Simulation summary

tetragonal K3Cu2CoF9 (No. 123) by r2SCAN+U => nearest neighbours (Cu–F) 1.99 Å, nearest neighbours (Co–F) 2.02 Å, nearest neighbours (K–F) 2.83 Å
AgIn4Sn4 (I-42m) by r2SCAN => nearest neighbours (Ag–Sn) 2.84 Å, nearest neighbours (Ag–In) 2.85 Å
orthorhombic La3SnTe2 (No. 71) by r2SCAN+rVV10 => nearest neighbours (La–Sn) 3.21 Å, nearest neighbours (La–Te) 3.25 Å
tetragonal VRh4Zn2Sn (No. 123) by r2SCAN => nearest neighbours (Rh–Zn) 2.62 Å, nearest neighbours (V–Rh) 2.62 Å, nearest neighbours (Rh–Sn) 2.67 Å
tetragonal PrCr2Si2C (No. 123) by r2SCAN => nearest neighbours (Cr–C) 2.00 Å, nearest neighbours (Si–Si) 2.49 Å, nearest neighbours (Pr–C) 2.76 Å
orthorhombic HoYSe2Br2 (No. 25) by r2SCAN+rVV10 => nearest neighbours (Ho–Br) 2.79 Å, nearest neighbours (Y–Br) 2.80 Å, nearest neighbours (Ho–Se) 2.82 Å, nearest neighbours (Y–Se) 2.82 Å
RbTlHg2Br6 (C2/c) by r2SCAN+rVV10 => nearest neighbours (Hg–Br) 2.53 Å, nearest neighbours (Rb–Br) 3.28 Å, nearest neighbours (Tl–Br) 3.28 Å
hexagonal Sc10Ga3Bi3 (No. 189) by r2SCAN => nearest neighbours (Sc–Ga) 2.82 Å, nearest neighbours (Sc–Sc) 2.83 Å, nearest neighbours (Sc–Bi) 2.88 Å
Ag4IBrCl2 (I-4) by r2SCAN+rVV10 => nearest neighbours (Ag–Cl) 2.58 Å, nearest neighbours (Ag–Br) 2.69 Å, nearest neighbours (Ag–I) 2.80 Å
trigonal CsInNpBr6 (No. 149) by r2SCAN+rVV10 => nearest neighbours (Np–Br) 2.77 Å, nearest neighbours (In–Br) 3.20 Å, nearest neighbours (Cs–Br) 3.56 Å
CdIn2Te4 (I-42m) by r2SCAN+rVV10 => nearest neighbours (In–Te) 2.81 Å, nearest neighbours (Cd–Te) 2.83 Å
Nb4Mo2C3As3 (C2/c) by r2SCAN => nearest neighbours (Mo–C) 2.17 Å, nearest neighbours (Nb–C) 2.21 Å, nearest neighbours (Mo–As) 2.65 Å
orthorhombic LaNiZn2 (No. 63) by r2SCAN => nearest neighbours (Ni–Zn) 2.54 Å, nearest neighbours (La–Ni) 2.60 Å
Hf2ZrN (Pnna) by r2SCAN => nearest neighbours (Hf–N) 2.22 Å, nearest neighbours (Zr–N) 2.28 Å
rhombohedral La8Sb3Te4S (No. 166) by r2SCAN+rVV10 => nearest neighbours (La–S) 3.06 Å, nearest neighbours (La–Sb) 3.18 Å, nearest neighbours (La–Te) 3.24 Å
Y5Co2Te2 (Cmcm) by r2SCAN+rVV10 => nearest neighbours (Co–Co) 2.29 Å, nearest neighbours (Y–Co) 2.81 Å, nearest neighbours (Y–Te) 3.14 Å